First-principles data

Formula; Case; Theory; Remark; lg(k/s⁻¹) for the reaction starting from the adsorbed state, 250 °C
amorphous Si₃N₄ film surface with NH₂ and NH site densities of 4.3 and 4.3 nm⁻², respectively; reaction NH2* + EtOH → OEt* + NH3 (EtOH = ethanol), 1.16 nm² cell, gas at 10 Pa; transition-state theory on optB88-vdW//r2SCAN+rVV10; "r2SCAN+rVV10 missed its lab check on sticking probabilities; its edge-sharing tetrahedra may be unusually reactive; one patch of a glass that a learned potential made; the slab has a lower form; with estimated vibrations"; -4.0
clean Ru(0001); "reaction [C6H17N2Si]* + Ti(NMe2)4 → NMe2* + [C6H17N2Si]Ti(NMe2)3* (Ti(NMe2)4 = tetrakis(dimethylamido)titanium) at a full inhibitor layer of bis(dimethylamino)dimethylsilane (bound by SiMe2(NMe2)2 → SiC6H17N2* + ½ H2; 1.9 per nm²), less one molecule per cell,, 1.57 nm² cell, gas at 10 Pa"; transition-state theory on optB88-vdW//r2SCAN+rVV10; "not checked against measurements; from a constrained structure, not a true saddle; with estimated vibrations"; -16.6
AlN(0001), with NH2 on three in four of the top Al atoms and NH3 on the rest; reaction N-H* + Hf(MeCp)2Me2 → N-Hf(MeCp)Me2* + MeCpH (Hf(MeCp)2Me2 = dimethylbis(methylcyclopentadienyl)hafnium), 1.00 nm² cell, gas at 10 Pa; transition-state theory on optB88-vdW//r2SCAN+rVV10; "r2SCAN+rVV10 missed its lab check on sticking probabilities; a higher saddle may lie on the way; a lower path may exist; crowded by its periodic images; the polar slab has an unscreened field; with estimated vibrations"; -12.1
amorphous Al₂O₃ with 7.2 OH/nm²; reaction benzaldehyde → benzaldehyde* (bound by its C and its O), 1.11 nm² cell, gas at 10 Pa; transition-state theory on optB88-vdW//r2SCAN+rVV10; "r2SCAN+rVV10 missed its lab check on sticking probabilities; one patch of a glass that a learned potential made; the slab has a lower form; with estimated vibrations"; 0.2
bare Mo(110); "reaction [C2H5O]* + Hf(NMe2)4 → NMe2* + [C2H5O]Hf(NMe2)3 (Hf(NMe2)4 = tetrakis(dimethylamido)hafnium) at a full inhibitor layer of ethanol (bound by EtOH → C2H5O* + ½ H2; 5.9 per nm²), 1.54 nm² cell, gas at 10 Pa"; transition-state theory on rev-vdW-DF2//r2SCAN+rVV10; "not checked against measurements; an unconfirmed saddle; with estimated vibrations"; -13.7
bare noncrystalline HfO₂; "reaction HfCl4 → HfCl3* + Cl* at a full inhibitor layer of (dimethylamino)trimethylsilane (bound by SiMe3(NMe2) → SiC3H9* + C2H6N*; 0.8 per nm²), 1.19 nm² cell, gas at 10 Pa"; transition-state theory on ωB97M-V//r2SCAN+rVV10; "not checked against measurements; from a constrained structure, not a true saddle; one patch of a glass that a learned potential made; with estimated vibrations"; 12.4
clean W(110); "reaction [CH3O3S]* + HfCl4 → Cl* + [CH3O3S]HfCl3* at a full inhibitor layer of methanesulfonic acid (bound by MeSO3H → CH3SO3* + ½ H2; 6.1 per nm²), 1.48 nm² cell, gas at 10 Pa"; transition-state theory on optB88-vdW//r2SCAN+rVV10; "not checked against measurements; with estimated vibrations"; -13.3
hydroxylated m-ZrO₂(1̄11) slab carrying 4.5 bridging OH per nm²; "reaction O-H* + HfCl4 → O-HfCl3* + HCl at a full inhibitor layer of butanal (bound by butanal + H* → C4H9O*; 3.0 per nm²), 1.33 nm² cell, gas at 10 Pa"; transition-state theory on HSE06-D3(BJ)//r2SCAN+rVV10; "not checked against measurements; a lower path may exist; from a constrained structure, not a true saddle; the top may be a constrained point on the way into the layer; with estimated vibrations"; -1.0
model SiOCH: methylated a-SiO₂, 2.8 Si-CH₃ nm⁻², 1.4 OH nm⁻²; reaction pyrrole → NC4H4* + H* (by N-H scission, opening one of the surface's Si-O bonds), 1.45 nm² cell, gas at 10 Pa; transition-state theory on optB88-vdW//r2SCAN+rVV10; "r2SCAN+rVV10 missed its lab check on sticking probabilities; one patch of a glass that a learned potential made; the slab may have a lower form; with estimated vibrations"; -7.6
bare TiN(100) surface; "reaction Ru(tmm)(CO)3 → Ru(tmm)(CO)2* + CO* (Ru(tmm)(CO)3 = tricarbonyl(trimethylenemethane)ruthenium) at a full inhibitor layer of 1,2,4-triazole (bound by triazole → C2H2N3* + ½ H2; 5.6 per nm²), 1.78 nm² cell, gas at 10 Pa"; transition-state theory on rev-vdW-DF2//r2SCAN+rVV10; "not checked against measurements; from a constrained structure, not a true saddle; with estimated vibrations"; -30.0
Cu₂O(100) model of the Cu native oxide, with 5.6 bridging OH sites per nm²; "reaction Ru(dmpd)2 → C14H21Ru* + H* (by C-H scission; Ru(dmpd)2 = bis(2,4-dimethylpentadienyl)ruthenium), 1.43 nm² cell, gas at 10 Pa"; transition-state theory on optB88-vdW//r2SCAN+rVV10; "r2SCAN+rVV10 missed its lab check on sticking probabilities; with estimated vibrations"; -0.6
clean Co(0001); "reaction Ru(tmm)(CO)3 → C7H5O3Ru* + H* (by C-H scission; Ru(tmm)(CO)3 = tricarbonyl(trimethylenemethane)ruthenium) at a full inhibitor layer of acetic acid (bound by AcOH → C2H3O2* + ½ H2; 6.8 per nm²), 1.47 nm² cell, gas at 10 Pa"; transition-state theory on optB88-vdW//r2SCAN+rVV10; "not checked against measurements; an unconfirmed saddle; the inhibitors move aside, over an unknown barrier; with estimated vibrations"; -15.1
amorphous TiO₂ (4.1 OH/nm²) after the reaction Ru(dmbd)(CO)₃ → Ru(dmbd)(CO)₂* + CO; reaction Ru(dmbd)(CO)2* + H2 → RuH(CO)2(dmbd·H)* (and then RuC8H12O2 leaves to the gas), 1.46 nm² cell, gas at 10 Pa; transition-state theory on rev-vdW-DF2//r2SCAN+rVV10; "not checked against measurements; a lower path may exist; one patch of a glass that a learned potential made; the saddle may be that of another motion"; 6.8
non-crystalline RuO₂ skin on Ru(0001) carrying 3.8 OH groups per nm² (native oxide of ruthenium, modelled); "reaction Ru(tmm)(CO)3 → Ru(tmm)(CO)2* + CO (Ru(tmm)(CO)3 = tricarbonyl(trimethylenemethane)ruthenium) at a full inhibitor layer of butanethiol (bound by BuSH + OH* → C4H9S* + H2O; 3.8 per nm²), 1.57 nm² cell, gas at 10 Pa"; transition-state theory on optB88-vdW//r2SCAN+rVV10; "not checked against measurements; a higher saddle may lie on the way; from a constrained structure, not a true saddle; its electronic state is in doubt; one patch of a glass that a learned potential made; other bonds change too; the true top may be higher; with estimated vibrations"; -17.5
Si0.5Ge0.5(100)-(2×1), with one H on each dimer atom; reaction Si-H* + AsH3 → Si-AsH2* + H2, 1.22 nm² cell, gas at 10 Pa; transition-state theory on HSE06-D3(BJ)//r2SCAN+rVV10; "r2SCAN+rVV10 missed its lab check on sticking probabilities; one random arrangement of the alloy; with estimated vibrations"; -7.4
bare Cu(111); "reaction Hf(OtBu)4 → Hf(OtBu)3* + OtBu* (Hf(OtBu)4 = tetrakis(tert-butoxo)hafnium) at a full inhibitor layer of pyridine (bound by pyridine → C5H4N* + ½ H2; 4.7 per nm²), less one molecule per cell,, 1.48 nm² cell, gas at 10 Pa"; transition-state theory on rev-vdW-DF2//r2SCAN+rVV10; "not checked against measurements; a surface atom is drawn up, over an unknown barrier; from a constrained structure, not a true saddle; with estimated vibrations"; -21.6